Computed values

Calculations on the first transition state in the aqueous cleavage of the Si-O bond of Si(CH3)(OH)2-OH (a cluster model of a low-k organosilicate) by HF (3 further explicit waters, etchant at 1 mol/L, associative path; at this point: Si-F forms and H transfer) with ωB97M-V/SMD//B3LYP-D4 yield a Si-O Wiberg bond order (bond to the leaving group) of 0.70, an intrinsic atomic orbital charge on the central Si of 1.82 e, an intrinsic atomic orbital charge on the leaving O of -0.87 e and a Si-F Wiberg bond order (forming bond) of 0.20.

With optB88-vdW//rev-vdW-DF2, we obtain for the SiH3-covered Si-terminated C49-TiSi2(021) surface (cell axes a < c < b) (surface cell area 1.36 nm²) (remark: not checked against measurements; at best metastable in rev-vdW-DF2) a mean formation energy per adsorbate (7.4 per nm², against SiH4(g) and H2(g)) of -0.43 eV.

With PBE0-D3(BJ)//ωB97X-D3(BJ), we obtain for the gas-phase dissociative ionization e⁻ + SbCl2(NMe2) → SbCl2 + NMe2⁺ + 2 e⁻ (remark: not checked against measurements; a ground state's spin is unsure; the ion is taken intact, though it has a lower isomer) a thermochemical threshold energy at 0 K of 10.97 eV.

With ωB97M-V//r2SCAN+rVV10, we obtain for AlMe3 adsorbed on hydroxylated MgO(111), with 13.1 bridging OH per nm² (coverage 1.09 per nm², intact) (remark: not checked against measurements) an adsorption energy (against half a free Al2Me6 molecule) of -1.18 eV.

Calculations on InPd2 in Pnma, orthorhombic (structure optimized with r2SCAN, axes chosen so that c > a > b) with r2SCAN + SOC yield a ballistic conductance per area (across the (001) plane) of 0.661 ×10¹⁵ S/m², a ballistic conductance per area (across the (100) plane) of 0.424 ×10¹⁵ S/m², a ballistic conductance per area (across the (010) plane) of 0.597 ×10¹⁵ S/m², a ballistic conductance per area (across the (110) plane) of 0.543 ×10¹⁵ S/m², a ballistic conductance per area (across the (101) plane) of 0.491 ×10¹⁵ S/m² and a ballistic conductance per area (across the (011) plane) of 0.651 ×10¹⁵ S/m².

Calculations on Ga-substituted m-phase Hf0.5Zr0.5O2 (P21/c) with a Ga cation fraction of 18.8% and a compensating O-vacancy fraction of 4.69% (zero pressure, one Hf13Zr13Ga6O61 SQS) with r2SCAN+rVV10 (remark: not checked against measurements) yield a shortest edge of the pseudocubic cell of 5.093 Å, a middle edge of the pseudocubic cell of 5.123 Å and a longest edge of the pseudocubic cell of 5.275 Å.

Calculations on a lattice C atom given an initial recoil energy in carborundum (SiC) in F-43m, cubic (E_PKA = 39.1 eV, one run, T = 0 K, 184 atoms, CN = 4 (Si), initial velocity along [0.32 -0.48 1], 26° off the PKA→bonded neighbor vector, impact parameter b = 0.8 Å to Si 1.7 Å ahead) with r2SCAN molecular dynamics yield a potential energy over the perfect crystal's (at 2.25 fs) of 5.52 eV, a potential energy over the perfect crystal's (at 3.16 fs) of 11.64 eV, a potential energy over the perfect crystal's (at 5.16 fs) of 18.50 eV, a potential energy over the perfect crystal's (at 7.05 fs) of 11.48 eV, a potential energy over the perfect crystal's (at 10.97 fs) of 13.39 eV and a potential energy over the perfect crystal's (at 15.82 fs) of 19.41 eV.

Calculations on TaBe12 in I4/mmm (r2SCAN structure) with r2SCAN + SOC yield a ballistic conductance per area (across the (001) plane) of 0.581 ×10¹⁵ S/m², a ballistic conductance per area (across the (100) plane) of 0.387 ×10¹⁵ S/m², a ballistic conductance per area (across the (110) plane) of 0.408 ×10¹⁵ S/m², a ballistic conductance per area (across the (101) plane) of 0.540 ×10¹⁵ S/m² and a ballistic conductance per area (across the (111) plane) of 0.514 ×10¹⁵ S/m².

With HSE06-D3(BJ)//r2SCAN+rVV10, we obtain for the reaction In* + F* + SiCl4(g) → InCl* + SiFCl3(g) at a top In atom (originally bonded to 3 O and 3 F) on In2O3(111) (bixbyite, Ia-3, fluorinated surface, 3.4 F/nm²) (1.78 nm² surface cell) (remark: not checked against measurements) a reaction energy of the ligand's uptake of -1.01 eV.

With r²SCAN, we obtain for tantalum(III) nitride (TaN) in P-6m2, hexagonal (structure type WC, tensile axis ∥ [0001], other σij = 0) a stiffness of the softest long-wavelength acoustic wave (at 10% tensile strain) of 127.8 GPa and a stiffness of the softest long-wavelength acoustic wave (at 15% tensile strain) of 70.0 GPa.

With r2SCAN+rVV10, we obtain for the etch step *AlCl + *Cl → AlCl2(g) (the Al is an adatom, and takes Cl from the terrace) on Al(111) with 3.6×10¹⁴ cm⁻² Cl adsorbed on the terrace (1.10 nm² surface cell) (remark: not checked against measurements; other bonds change too; the open-shell product is less sure) a desorption energy of the gaseous product of 2.19 eV.

With r²SCAN, we obtain for hydrogen at an interstitial site (H(i)) in titanium diboride (TiB2) in P6/mmm, hexagonal (lowest-energy site, H coordinated by 1 B and 3 Ti) (remark: rough, from a coarse k-mesh) a relaxation volume of 2.0 Å³.

Calculations on the etch step (*Si)SiH(OH)2 + HF(g) + H2O(g) → *SiH + H2O(g) + SiHF(OH)2(g) (HF breaking the last Si-Si back bond, with H2O as the proton's relay) on H-terminated Si(111) with one H per top-layer Si atom (1.15 nm² surface cell) with rev-vdW-DF2//r2SCAN+rVV10 (remark: r2SCAN+rVV10 missed its lab check on barriers; a lower path may exist) yield an activation barrier (from the adsorbed state) of 1.75 eV, a transition-state energy (relative to the separated reactants) of 0.71 eV and a reverse barrier (from the adsorbed products) of 2.46 eV.

With ωB97M-V//ωB97X-D3(BJ), we obtain for the gas-phase dissociation InCl2(Me-amd) → InCl2 + Me-amd (Me-amd: N,N'-dimethylacetamidinato) (remark: not checked against measurements) a bond dissociation energy at 0 K of 3.53 eV.

With r2SCAN+rVV10, we obtain for ZrO2 (Pca2₁) doped with Ce at 9.38% of the cation sublattice (0 GPa, Zr29Ce3O64 quasirandom supercell, single configuration, single domain, 1-axis on the long axis, 3-axis on the polarization vector as defined from cubic fluorite) (remark: not checked against measurements) an elastic constant C44 of 83 GPa, an elastic constant C55 of 81 GPa and an elastic constant C66 of 115 GPa.

Calculations on a Zn atom (bonded to 4 O; 2.62 Å from the defect) at interstitial H (charge -1; as H on metal; nearest metals Zn at 1.7 Å, Zn at 1.7 Å, Zn at 2.6 Å, Ga at 2.6 Å and Zn at 3.4 Å) in amorphous Ga-Zn-O with Ga:Zn = 1:2 with HSE06 on r2SCAN geometries (remark: such values missed their lab check; a learned potential made the glass; usually not the lowest form at this charge) yield a quadrupole coupling C_Q of ⁶⁷Zn of -34.0 MHz.

With rev-vdW-DF2, we obtain for C_In in free-standing monolayer InSe a most stable charge with Fermi level in mid gap of 1 e.

With RPBE on rescaled rev-vdW-DF2 geometries, we obtain for As_Si in Ti5Si3(0001) (Si/Ti-terminated, site depth 5.1 Å) (remark: the same calculation in rev-vdW-DF2 missed its lab check on pure metals) a substitution energy (As taken from gaseous AsH3 minus 3/2 H2, Si returned to solid Si) of -0.68 eV.

Calculations on Ti(OMe)4 adsorbed on bare RuAl(110) (adsorbed as the whole molecule, 1.00 per square nanometre) with r2SCAN+rVV10 yield a deformation energy of the surface of 0.33 eV, a deformation energy of the adsorbate of 3.21 eV, an interaction energy of the deformed adsorbate and surface of -6.28 eV and a nonlocal dispersion term of the adsorption energy of -0.88 eV.

With r2SCAN with HSE06 band edges, we obtain for substitutional lithium on the silicon site (Li(Si)) in disilicon dinitride oxide (Si2ON2) in Cmc2_1, orthorhombic (remark: the host's gap may be too narrow; the carriers probably lie mostly on the host's atoms) a transition level above valence band (+1/0) of 1.33 eV and a transition level below conduction band (+1/0) of 5.29 eV.

Calculations on the reaction Si-N + NH3 → Si-NH2 + H-N of one molecule with one Si-N bond in amorphous phase of Si3N4 (one bond chosen as representative, 1.74 Å long, coordination 4 N at the attacked Si and 3 Si at the leaving N, angles to the bond at that N 109° and 130°) with r2SCAN+rVV10 (remark: a learned potential made the glass; other bonds change too) yield a zero-point correction to the energy of the molecule beside the bond before it reacts (relative to the free gas and the empty glass) of 0.20 eV.

With ωB97M-V without VV10//ωB97X-D3(BJ), we obtain for gaseous GeMe3F (name: fluorotrimethylgermane) (remark: not checked against measurements) a mean static electronic polarizability of 10.2 Å³.

With r²SCAN, we obtain for a Ga atom (bonded to 4 O; 2.98 Å from the defect) at interstitial H (charge +1; as a hydroxyl; nearest metals Zn at 2.4 Å, In at 2.7 Å, Zn at 2.9 Å, Ga at 3.0 Å and Zn at 3.0 Å) in a-InGaZnO4 model prepared by cooling at 3 K/ps (remark: not checked against measurements; a learned potential made the glass; includes a lasting rearrangement of the glass; without the cell's charged background, about 0.2 eV higher per unit of positive charge; with the core hole its sign may differ) an initial-state Ga 1s binding-energy shift (relative to its element's mean in the defect-free film) of 0.55 eV and an initial-state Ga 1s binding-energy shift (relative to the same atom without the defect) of 0.36 eV.

Calculations on AlMe2Cl adsorbed on a free monolayer of MoS2 (coverage 0.72 per nm², intact) with r2SCAN+rVV10 (remark: not checked against measurements) yield an adsorption energy (against half a free [AlMe2Cl]2 molecule) of 0.15 eV.

With transition-state theory on r2SCAN+rVV10, we obtain for the reaction O-H* + HfCl4 → O-HfCl3* + HCl at a full inhibitor layer of aniline (bound by aniline + OH* → C6H6N* + H2O; 2.7 per nm²), less one molecule per cell, on amorphous TiO2 with 4.1 OH/nm² (lateral cell area 1.46 nm², under 10 Pa of gas) (remark: not checked against measurements; one patch of a glass that a learned potential made; with estimated vibrations) a log10 of the rate constant of desorption of the gaseous product in s⁻¹ (250 °C) of 12.7 and a log10 of the reaction probability per collision (250 °C) of 0.0.

With LAK on r2SCAN geometries, we obtain for an In atom (bonded to 7 O at 2.12 to 2.56 Å) in amorphous In-Ga-O with In:Ga = 1:1 (defect-free, melt-quenched sample 1) (remark: such values missed their lab check, which had only other elements; a learned potential made the glass) a quadrupole coupling C_Q of ¹¹⁵In of 110 MHz.

Calculations on the reaction Ru(EtCp)2* + O* → Ru(cyclo[C(CHCH3)CHCHCHCH])(EtCp)* + OH* on Ru(10-11) with harmonic transition-state theory on r2SCAN+rVV10//rev-vdW-DF2 (remark: the same calculation in rev-vdW-DF2 missed its lab check on barriers; a lower path, on which other bonds change too, may exist; the barrier may be too low, as DFT didn't follow the whole path) yield a log10 of the forward rate constant in s⁻¹ (200 °C, per site at unit coverages) of -2.6, a log10 of the forward rate constant in s⁻¹ (300 °C, per site at unit coverages) of 0.2, a log10 of the forward rate constant in s⁻¹ (400 °C, per site at unit coverages) of 2.1 and a log10 of the backward rate constant in s⁻¹ (300 °C, per site at unit coverages) of -22.4.

Calculations on gaseous Si(nPr)Cl3 (name: trichloro(propyl)silane) with ωB97M-V without VV10//ωB97X-D3(BJ) (remark: not checked against measurements) yield a mean static electronic polarizability of 15.2 Å³.

With RPBE//rev-vdW-DF2, we obtain for an adlayer of CO on Al/Ir-terminated IrAl(110) (1.02 nm² cell) (remark: not checked against measurements; a forced packing, past saturation) a mean adsorption energy per adsorbate (negative if bound) (12.7 per nm²) of -0.63 eV, a mean adsorption energy per adsorbate (negative if bound) (13.7 per nm²) of -0.45 eV and a mean adsorption energy per adsorbate (negative if bound) (15.6 per nm²) of -0.16 eV.

Calculations on polar orthorhombic (Pca21) HfO2 with Gd on 6.25% of the cation sites and compensating vacancies on 1.56% of the O sites ((111) film at -2% biaxial strain, one quasi-random Hf30Gd2O63 cell, single domain, axis 1 the long one and 3 along the polarization as counted from fluorite) with DFT-LDA (remark: not checked against measurements) yield an elastic constant C44 of 91 GPa, an elastic constant C55 of 93 GPa and an elastic constant C66 of 133 GPa.

With ωB97M-V/SMD//B3LYP-D4, we obtain for the aqueous cleavage of the Si-O bond of Si(OH)3-OAl(OH)3⁻ (a cluster model of a silicate of Al) by water (helped by H3PO4) (3 further explicit waters, etchant at 1 mol/L, associative path) (remark: this method missed its lab check; the change with temperature is unreliable; the metal has fewer neighbors than in many solids, so may react far more easily than its film; the metal may hold too few waters; forms with a further bridge, which can be much lower, were left out) a Gibbs energy barrier at 80 °C (largest rise from the reactants or any minimum reached first) of 80.3 kJ/mol, a log10 of the Eyring rate per bond in s⁻¹ (80 °C, 1 mol/L of etchant) of 1.0, a Gibbs energy barrier at 160 °C (largest rise from the reactants or any minimum reached first) of 99.0 kJ/mol and a log10 of the Eyring rate per bond in s⁻¹ (160 °C, 1 mol/L of etchant) of 1.0.

Calculations on gaseous ZrOCl2 (name: dichlorooxozirconium) with r2SCAN-D4//ωB97X-D3(BJ) (remark: not checked against measurements) yield a vertical ionization energy of 10.79 eV, an adiabatic ionization energy of 10.34 eV, a vertical electron affinity of 1.93 eV, an adiabatic electron affinity of 2.11 eV and an anion vertical detachment energy of 2.22 eV.